Computed values

crystal, system, functional, remark, "effective phonon energy (charge +4, along the +4/+3 configuration coordinate) [meV]", "relaxation energy (charge +3, from the geometry of charge +4) [eV]", "Huang Rhys factor (charge +3, from the geometry of charge +4)", "effective phonon energy (charge +3, along the +4/+3 configuration coordinate) [meV]", emission width at 0 K (electron capture at charge +4) [eV]
baddeleyite-type hafnium oxide, "Br dopant on an O site (BrO), on the O site with 3 Hf neighbours at a mean 2.08 Å, net spin 1 μB at charge +4 and 0 μB at charge +3", HSE06, it has rearranged away from the named sites; one charge is never the lowest (negative U); such values missed their lab check, 23, 1.23, 41, 25, 0.52